First-principles data

orthorhombic CoSbSe3 (space group Pnma) by r2SCAN+rVV10 -> B/G ratio 1.60, longitudinal wave speed cL 3.76 km s⁻¹, transverse speed of sound 2.19 km s⁻¹, mean sound velocity vm 2.43 km s⁻¹, Debye temperature 261 K, κ_min 0.59 W/mK